| Crystal | Symmetry | Method | Remark | Bulk elastic modulus [GPa] |
|---|---|---|---|---|
| Co$_{2}$BiO$_{6}$ | P-31m | PET-OMat-S (machine-learned potential) | - | 123 |
| FeCoNi10 | C2/m | MEAM (force field) | - | 187 |
| Sr$_{2}$AgAuBi$_{2}$ | P-4m2 | SevenNet-l3i5 (machine-learned potential) | - | 44 |
| Fr$_{8}$Pd$_{4}$SbAs$_{3}$ | Imm2 | PET-MAD-S 1.6 (machine-learned potential) | - | 22 |
| GeHfO$_{3}$ | R3m | PBEsol | - | 125 |
| Ta$_{3}$NbSi$_{3}$ | Cmcm | SevenNet-l3i5 (machine-learned potential) | - | 185 |
| VTa2NbC4 | R-3m | PET-MAD-S 1.6 (machine-learned potential) | - | 236 |
| Fe$_{6}$Co | R-3m | MEAM (force field) | - | 187 |
| rhombohedral YMn3AlGa3O12 | R-3, No. 148 | SevenNet-0 (machine-learned potential) | not the ground state | 181 |
| Zr$_{4}$TiIn$_{3}$ | I4/mmm | PBEsol | - | 105 |
| Cs$_{2}$RbCrF$_{6}$ | Fm-3m | PET-OMat-S (machine-learned potential) | - | 31 |
| Ti4Mn4Co4Sn3Ge | P-43m | PBEsol | - | 203 |
| MgAs$_{2}$ | Pna2$_{1}$ | MACE-MPA-0 (machine-learned potential) | - | 52 |
| Nb$_{5}$WMo$_{4}$ | P4/mmm | PET-OMAD-S (machine-learned potential) | - | 205 |
| Ti$_{3}$TaCoAl$_{5}$ | P4mm | PBEsol | - | 139 |
| Ba$_{2}$Zr$_{3}$O$_{8}$ | C2/m | r²SCAN | - | 109 |
| Si$_{6}$CSn$_{3}$Ge$_{2}$ | C2 | SevenNet-0 (machine-learned potential) | - | 69 |
| MgZn4S4Te | R3m | PET-MAD-S 1.6 (machine-learned potential) | - | 64 |
| InGa$_{3}$TeSe$_{3}$ | Cm | MACE-MPA-0+D3(BJ) (machine-learned potential) | - | 32 |
| RhPd2Pt6 | Immm | PET-OMat-S (machine-learned potential) | - | 221 |
| La$_{6}$RuTe$_{5}$ | C2/m | PET-OMat-S (machine-learned potential) | - | 46 |
| BeOsSi | I4mm | PET-OMat-S+D3(BJ) (machine-learned potential) | - | 259 |
| CaVCrB$_{6}$ | Imm2 | r²SCAN | - | 214 |
| Ag$_{3}$Zn$_{3}$Al | P6$_{3}$/m | PET-OMat-S (machine-learned potential) | - | 84 |
| BaPd$_{2}$Al | Pmmn | PET-MAD-S 1.6 (machine-learned potential) | - | 45 |
| NbV7B8 | C2 | PET-OMat-S (machine-learned potential) | - | 262 |
| Mn$_{3}$Co$_{5}$ | Pmm2 | MEAM (force field) | - | 175 |
| Mg$_{4}$Sc$_{5}$Ni | P4/mmm | PBEsol | - | 56 |
| CaPb$_{4}$Te$_{4}$Se | I4/m | PET-OMat-S (machine-learned potential) | - | 38 |
| MnFe$_{2}$Pt | I4/mmm | MACE-MPA-0 (machine-learned potential) | not the ground state; doubtful: it relaxed to a cell whose proportions differ from the given one's by over 8% | 148 |
| ZrTa$_{2}$C | Cmmm | SevenNet-l3i5 (machine-learned potential) | - | 145 |
| GaAl$_{4}$N$_{5}$ | I4/m | PBEsol | - | 257 |